Calculated properties

atomic chlorine incorporated interstitially just below the Al-terminated (100) facet of NiAl, 1.5 Cl atoms/nm², most stable site 2.15 to 4.3 Å deep
functional: r2SCAN+rVV10 on rescaled rev-vdW-DF2 geometries
remark: the same calculation in rev-vdW-DF2 missed its lab check on pure metals; a host atom moved far off its site; metastable, as a structure with a displaced host atom lies over 1 eV lower
energy relative to Cl on the surface: 8.17 eV